First-principles data

[r²SCAN] LaLuAl2O6 (space group #123): electron effective mass = 0.51 electron masses